DFT results

## Ru2PtPdNi4 (Pmm2)
DFT (r2SCAN) results
ΔH_f: 0.2 eV/atom

## carborundum (SiC) (P3m1)
hybrid DFT (HSE06) results
remark: doubtful: it includes the strain energy of another functional's geometry
ΔH_f: -0.3 eV/atom
measured: SiC (phase not stated): formation enthalpy = -65.3 kJ/mol (298 K)

## KMn2F7 (Cmmm)
r2SCAN+rVV10 results
remark: doubtful: it includes the strain energy of another functional's geometry
ΔH_f: -2.9 eV/atom

## SrH2F4 (Fddd)
DFT (PBEsol) results
ΔH_f: -2.7 eV/atom

## Ti3Au5 (P4/mmm)
rSCAN results
remark: doubtful: it includes the strain energy of another functional's geometry
ΔH_f: -0.4 eV/atom

## ZrICl (P-1)
r2SCAN+D3(BJ)+SOC results
remark: doubtful: it includes the strain energy of another functional's geometry
ΔH_f: -1.6 eV/atom

## Zr3Nb3Ir2 (Pmm2)
PET-OMat-S (machine-learned potential) results
ΔH_f: -0.4 eV/atom

## YPt2Sn2 (I4/mmm)
WC results
remark: doubtful: it includes the strain energy of another functional's geometry
ΔH_f: -0.6 eV/atom

## VMoP2 (P-3m1)
DFT (PBEsol) results
ΔH_f: -0.8 eV/atom

## Zr3IrCoNiAl3 (P-62c)
SevenNet-0 (machine-learned potential) results
ΔH_f: -0.7 eV/atom

## MgZrPd2 (P6_3/mmc)
DFT-LDA results
ΔH_f: -0.7 eV/atom

## Zr2Ti2Zn (Cmmm)
optB88-vdW results
remark: doubtful: it includes the strain energy of another functional's geometry
ΔH_f: -0.1 eV/atom

## Li3Y3Pd2PtSi3 (Imm2)
AM05 results
remark: doubtful: it includes the strain energy of another functional's geometry
ΔH_f: -0.8 eV/atom

## Ta4Ni (I4/m)
hybrid DFT (HSE06) results
ΔH_f: 0.0 eV/atom

## Y2P (P4/nmm)
hybrid DFT (HSE06) results
ΔH_f: -1.1 eV/atom

## lanthanum(III) fluoride (LaF3) (P6_3/mmc)
DFT (r2SCAN) results
ΔH_f: -4.5 eV/atom
measured: LaF3 (hexagonal, P-3c1): formation enthalpy = -1700 kJ/mol (298 K)

## TiSnS4 (P2/m)
hybrid DFT (HSE06) results
remark: doubtful: it includes the strain energy of another functional's geometry
ΔH_f: -0.9 eV/atom

## Y2Ni2O7 (Fd-3m)
DFT (PBEsol) results
ΔH_f: -2.1 eV/atom

## GdCuOSe (P4/nmm)
DFT (PBEsol) results
ΔH_f: -2.0 eV/atom

## ZrV2SeS5 (Cm)
r2SCAN+rVV10 results
ΔH_f: -1.3 eV/atom

## In4SnSe8 (R3m)
PET-OMAD-S (machine-learned potential) results
ΔH_f: -0.4 eV/atom

## Ge2Si2C (Imm2)
DFT (r2SCAN) results
ΔH_f: 0.4 eV/atom

## silicon(IV) sulfide (SiS2) (I4/mcm)
r2SCAN+D4 results
ΔH_f: -0.8 eV/atom
measured: SiS2 (Ibam): formation enthalpy = -250.6 kJ/mol, or -0.8658 eV/atom (298 K)

## C5H4N2Se2 (P2_1/m)
vdW-DF3-opt2 results
ΔH_f: 0.1 eV/atom